## LaRhGa2Si (Imm2, No. 44)
r2SCAN results
principal component of the electric field gradient at the lanthanum site: 1.08 ×10²¹ V/m²
lanthanum electric field gradient (EFG) asymmetry parameter: 0.21
modulus of the lanthanum nuclear quadrupole coupling e²Qq/h: 5.36 MHz
highest NQR transition frequency for La: 1.14 MHz
principal component of the electric field gradient at the rhodium site: -3.30 ×10²¹ V/m²
rhodium electric field gradient (EFG) asymmetry parameter: 0.61

## CaEuPd4Tl2 (P-6m2, No. 187)
r2SCAN results
principal component of the electric field gradient at the calcium site: -1.46 ×10²¹ V/m²
calcium electric field gradient (EFG) asymmetry parameter: 0.00
modulus of the calcium nuclear quadrupole coupling e²Qq/h: 1.44 MHz
highest NQR transition frequency for Ca: 0.309 MHz
principal component of the electric field gradient at the europium site: -7.04 ×10²¹ V/m²
europium electric field gradient (EFG) asymmetry parameter: 0.00

## BaCuAmSe3 (Cmcm, No. 63)
r2SCAN+rVV10 results
principal component of the electric field gradient at the barium site: 1.63 ×10²¹ V/m²
barium electric field gradient (EFG) asymmetry parameter: 0.81
modulus of the barium nuclear quadrupole coupling e²Qq/h: 9.32 MHz
highest NQR transition frequency for Ba: 5.14 MHz
principal component of the electric field gradient at the copper site: -1.45 ×10²¹ V/m²
copper electric field gradient (EFG) asymmetry parameter: 0.45

## C10H8N2O2 (C2/c, No. 15)
r2SCAN+rVV10 results
principal component of the electric field gradient at the oxygen site: 25.1 ×10²¹ V/m²
oxygen electric field gradient (EFG) asymmetry parameter: 0.52
modulus of the oxygen nuclear quadrupole coupling e²Qq/h: 15.6 MHz
highest NQR transition frequency for O: 4.45 MHz
principal component of the electric field gradient at the nitrogen site: 3.21 ×10²¹ V/m²
nitrogen electric field gradient (EFG) asymmetry parameter: 0.11